DFT results

vacancy-compensated Ca-doped Pca2₁ Hf₀.₅Zr₀.₅O₂, Ca on 3.12% of cation sites and vacancies on 1.56% of O sites ((111) layer under equibiaxial strain of -2%, one Zr₁₆Hf₁₅CaO₆₃ special quasi-random cell, domain-wall-free polarization reversal through the tetragonal phase) was studied in PBEsol (remark: not checked against measurements; the tetragonal structure is distorted), where its ferroelectric switching barrier equals 45.8 meV per formula unit, its relative energy of the reversed state (initial state = 0, dopants not redistributed) equals 22.8 meV per formula unit and its switched charge density along c divided by two (Ps) equals 52.5 μC cm⁻².
HfO₂, polar orthorhombic phase (Pca21) (biaxial strain -1% in the (001) film plane, domain-wall-free polarization switching through the t-phase) was studied in LDA (remark: not checked against measurements), where its ferroelectric switching barrier equals 81.5 meV per formula unit and its switched charge density along c divided by two (Ps) equals 59.6 μC cm⁻².